formula, space group, case, theory, remark, result
Ti3TaSi8, Cm, "neutral Si-site vacancy (site 1 of 6), 24-site supercell", DFT (PBEsol), -, density of electronic states g(E) within roughly 0.4 eV on either side of the Fermi level 0.291 states/eV per atom
SnGe2, P3m1, "Si substitutional on Ge (next to 4 Sn), 1 out of 16", r2SCAN+rVV10, -, density of electronic states g(E) within roughly 0.4 eV on either side of the Fermi level 0.053 states/eV per atom
Sc2PCl3, P4/mmm, -, DFT (PBE), doubtful, density of electronic states g(E) within roughly 0.4 eV on either side of the Fermi level 0.293 states/eV per atom
TiTa2NbAl12, Pmmm, "neutral Ta-on-Al antisite defect (site 6 of 6), 32-site supercell", AM05, "doubtful: the average over energy may be far from the value at the Fermi level itself, and can even change the other way", density of electronic states g(E) within roughly 0.4 eV on either side of the Fermi level 0.296 states/eV per atom
Fe3Ge2, P-6m2, -, DFT-LDA, -, density of electronic states g(E) within roughly 0.4 eV on either side of the Fermi level 0.938 states/eV per atom; spin polarisation near the Fermi level -33.24 %; maximum site-projected spin moment 1.848 μ_B
WB, C2/c, "neutral B-site vacancy, 32-site supercell", DFT-LDA, -, density of electronic states g(E) within roughly 0.4 eV on either side of the Fermi level 0.315 states/eV per atom
PbSi5GeC5, Cm, -, r2SCAN meta-GGA, -, density of electronic states g(E) within roughly 0.4 eV on either side of the Fermi level 0.086 states/eV per atom; mixing enthalpy with respect to Cm PbSi5Ge6 and Cm PbSi5C6 290.6 meV per atom
Ti3Al2N5, C2/m, -, DFT (PBEsol), -, density of electronic states g(E) within roughly 0.4 eV on either side of the Fermi level 0.322 states/eV per atom
ScVSi2S2, P4mm, "neutral vanadium-site vacancy, 24-site supercell", revPBE, -, density of electronic states g(E) within roughly 0.4 eV on either side of the Fermi level 0.355 states/eV per atom
AgTaS3, Cmcm, -, r2SCAN meta-GGA, -, density of electronic states g(E) within roughly 0.4 eV on either side of the Fermi level 0.036 states/eV per atom
InAl5As6, P-3m1, -, DFT-LDA, -, density of electronic states g(E) within roughly 0.4 eV on either side of the Fermi level 0.262 states/eV per atom
TaRu3, Pm-3m, "neutral Ta-site vacancy, 32-site supercell", DFT (PBE), -, density of electronic states g(E) within roughly 0.4 eV on either side of the Fermi level 1.133 states/eV per atom
rock-salt NbC, Fm-3m, "neutral N interstitial, 54-atom cell", r2SCAN+rVV10, -, density of electronic states g(E) within roughly 0.4 eV on either side of the Fermi level 0.336 states/eV per atom
Ti2NbTa2C5, R3m, -, DFT (PBE), -, density of electronic states g(E) within roughly 0.4 eV on either side of the Fermi level 0.307 states/eV per atom
Ag5CuSn2, Pm, with +0.8% equibiaxial strain parallel to (001) in the ordered crystal's frame, WC, -, density of electronic states g(E) within roughly 0.4 eV on either side of the Fermi level 0.263 states/eV per atom
Si4Sn3Ge, P-43m, -, DFT-LDA, -, density of electronic states g(E) within roughly 0.4 eV on either side of the Fermi level 0.052 states/eV per atom
TaSiC2, P3m1, "Ga substitutional on Si (site 2 of 3), 1 out of 12", DFT (PBE), -, density of electronic states g(E) within roughly 0.4 eV on either side of the Fermi level 0.227 states/eV per atom
W2MoGeSi5, Cm, "neutral Si-site vacancy (next to 1 Mo, 5 Si and 4 W), 27-site supercell", DFT (PBEsol), -, density of electronic states g(E) within roughly 0.4 eV on either side of the Fermi level 0.363 states/eV per atom
Ni3Au2Cd3, Pmmm, -, r2SCAN+rVV10, -, density of electronic states g(E) within roughly 0.4 eV on either side of the Fermi level 0.563 states/eV per atom
W3GeSi5, Fmm2, -, optB88-vdW, -, density of electronic states g(E) within roughly 0.4 eV on either side of the Fermi level 0.142 states/eV per atom
ScCu2N2I, P-6m2, "neutral Cu-site vacancy, 24-site supercell", DFT-LDA, -, density of electronic states g(E) within roughly 0.4 eV on either side of the Fermi level 0.722 states/eV per atom
Ga4Sb3P, P-43m, -, optB88-vdW, -, density of electronic states g(E) within roughly 0.4 eV on either side of the Fermi level 0.043 states/eV per atom; highest Γ-point phonon frequency of the simulation cell 292.6 1/cm; mixing enthalpy with respect to F-43m GaSb and F-43m GaP 47.19 meV per atom
Chevrel-phase Mo6TlSe8, -, "Br substitutional on Se (3-fold site), 1 out of 16", SCAN, -, density of electronic states g(E) within roughly 0.4 eV on either side of the Fermi level 0.415 states/eV per atom
Ta3AlC2, P63/mmc, "Zr substituting for Ta (3-fold site), 16.7% Zr", DFT (PBE), -, density of electronic states g(E) within roughly 0.4 eV on either side of the Fermi level 0.305 states/eV per atom